First-principles data

With r2SCAN molecular dynamics, we obtain for the recoil ejection of SiF3 from the surface of Si(100)-(2×1), with one H on each dimer atom, then modified (added HF: 5.1 per nm²) (kick along the outward normal to the group SiF3 as a whole, which has 1 Si-Si bond to the surface and whose Si lies 1.48 Å below the highest atom, 1.18 nm² cell at 0 K, one trajectory after a recoil of 5.412 eV) a normal kinetic energy of SiF3 at 14.8 fs of 4.86 eV, a normal kinetic energy of SiF3 at 31.3 fs of 3.85 eV, a normal kinetic energy of SiF3 at 49.3 fs of 2.81 eV, a normal kinetic energy of SiF3 at 71.8 fs of 1.75 eV, a normal kinetic energy of SiF3 at 100.3 fs of 0.81 eV and a normal kinetic energy of SiF3 at 164.8 fs of 0.07 eV.